{"compound": "In2GaAlO6 (indium gallium aluminum oxide)", "space_group": "R3", "method": "SevenNet-0+D3(BJ) (machine-learned potential)", "Hill-averaged shear modulus GH [GPa]": 71.75, "aggregate Young's modulus Y (VRH) [GPa]": 190.1, "elastic constant C11 [GPa]": 305.3, "elastic constant C12 [GPa]": 148.5, "elastic constant C13 [GPa]": 116.5, "elastic constant C33 [GPa]": 264.2}
{"compound": "Al4AsNP2", "space_group": "R3m", "method": "GFN1-xTB (tight binding)", "Hill-averaged shear modulus GH [GPa]": 31.43, "aggregate Young's modulus Y (VRH) [GPa]": 82.33, "elastic constant C11 [GPa]": 121.8, "elastic constant C12 [GPa]": 53.82, "elastic constant C13 [GPa]": 41.12, "elastic constant C33 [GPa]": 133.2}
{"compound": "Zn2WGeO6", "space_group": "R3", "method": "PET-OMAD-S (machine-learned potential)", "Hill-averaged shear modulus GH [GPa]": 42.87, "aggregate Young's modulus Y (VRH) [GPa]": 113.3, "elastic constant C11 [GPa]": 184.0, "elastic constant C12 [GPa]": 88.33, "elastic constant C13 [GPa]": 73.31, "elastic constant C33 [GPa]": 133.5}
{"compound": "wurtzite magnesium selenide", "space_group": "P63mc", "method": "GGA-PBE", "Hill-averaged shear modulus GH [GPa]": 15.89, "aggregate Young's modulus Y (VRH) [GPa]": 42.69, "elastic constant C11 [GPa]": 68.44, "elastic constant C12 [GPa]": 37.44, "elastic constant C13 [GPa]": 31.79}
{"compound": "CGe4", "space_group": "C2/m", "method": "PET-OMAD-S (machine-learned potential)", "Hill-averaged shear modulus GH [GPa]": 55.49, "aggregate Young's modulus Y (VRH) [GPa]": 138.6}
{"compound": "Al4As4Ga2NP", "space_group": "C222", "method": "SevenNet-0 (machine-learned potential)", "Hill-averaged shear modulus GH [GPa]": 27.08, "aggregate Young's modulus Y (VRH) [GPa]": 72.46}
{"compound": "Sr5In4Al", "space_group": "P4/mmm", "method": "SevenNet-l3i5 (machine-learned potential)", "Hill-averaged shear modulus GH [GPa]": 11.41, "aggregate Young's modulus Y (VRH) [GPa]": 30.18, "elastic constant C11 [GPa]": 34.77, "elastic constant C12 [GPa]": 24.92, "elastic constant C13 [GPa]": 25.04, "elastic constant C33 [GPa]": 35.12}
{"compound": "InGaSb2 (indium gallium antimonide)", "space_group": "P3m1", "method": "PET-OMat-S (machine-learned potential)", "Hill-averaged shear modulus GH [GPa]": 20.87, "aggregate Young's modulus Y (VRH) [GPa]": 53.10, "elastic constant C11 [GPa]": 68.27, "elastic constant C12 [GPa]": 27.68, "elastic constant C13 [GPa]": 19.11, "elastic constant C33 [GPa]": 80.81}
{"compound": "B20 NiSi", "space_group": "P213", "method": "MACE-MPA-0 (machine-learned potential)", "Hill-averaged shear modulus GH [GPa]": 65.34, "aggregate Young's modulus Y (VRH) [GPa]": 175.7, "elastic constant C11 [GPa]": 271.4, "elastic constant C12 [GPa]": 146.9, "elastic constant C44 [GPa]": 67.47, "measured": "NiSi (Pnma): Young's modulus = 132 GPa (average in polycrystalline thin film)"}
{"compound": "AlSbSe2Te", "space_group": "R3m", "method": "PET-OMAD-S+D3(BJ) (machine-learned potential)", "Hill-averaged shear modulus GH [GPa]": 22.22, "aggregate Young's modulus Y (VRH) [GPa]": 57.93, "elastic constant C11 [GPa]": 84.58, "elastic constant C12 [GPa]": 36.36, "elastic constant C13 [GPa]": 34.64, "elastic constant C33 [GPa]": 66.18}
{"compound": "Ge4Si4Ti3V", "space_group": "Imm2", "method": "MACE-MPA-0 (machine-learned potential)", "Hill-averaged shear modulus GH [GPa]": 55.14, "aggregate Young's modulus Y (VRH) [GPa]": 141.4, "VRH Poisson's ratio": 0.282, "polycrystalline P-wave velocity [km s⁻¹]": 5.701, "S-wave velocity of the polycrystalline material [km s⁻¹]": 3.141, "elastic Debye temperature θD [K]": 424.6}
{"compound": "Sc4YN5 (scandium yttrium nitride)", "space_group": "R-3m", "method": "PET-OMAD-S (machine-learned potential)", "Hill-averaged shear modulus GH [GPa]": 155.7, "aggregate Young's modulus Y (VRH) [GPa]": 368.8, "elastic constant C11 [GPa]": 401.5, "elastic constant C12 [GPa]": 93.97, "elastic constant C13 [GPa]": 88.20, "elastic constant C33 [GPa]": 408.1}
{"compound": "C3GeSi2", "space_group": "P63mc", "system": "in the unit cell of SnSi2C3", "method": "GGA-PBEsol", "Hill-averaged shear modulus GH [GPa]": 149.9, "aggregate Young's modulus Y (VRH) [GPa]": 323.5, "elastic constant C11 [GPa]": 347.9, "elastic constant C12 [GPa]": 38.31, "elastic constant C13 [GPa]": 3.49}
{"compound": "BiNbO4 (bismuth orthoniobate)", "space_group": "Cmmm", "method": "MACE-MPA-0 (machine-learned potential)", "Hill-averaged shear modulus GH [GPa]": 57.59, "aggregate Young's modulus Y (VRH) [GPa]": 154.1}
{"compound": "PdPt3Si4 (palladium platinum silicide)", "space_group": "Pm", "method": "PET-OMat-S (machine-learned potential)", "Hill-averaged shear modulus GH [GPa]": 47.13, "aggregate Young's modulus Y (VRH) [GPa]": 129.2}
{"compound": "CdGa5P4 (cadmium gallium phosphide)", "space_group": "R3m", "method": "SevenNet-0 (machine-learned potential)", "Hill-averaged shear modulus GH [GPa]": 21.23, "aggregate Young's modulus Y (VRH) [GPa]": 56.55, "elastic constant C11 [GPa]": 86.01, "elastic constant C12 [GPa]": 40.95, "elastic constant C13 [GPa]": 38.13, "elastic constant C33 [GPa]": 98.11}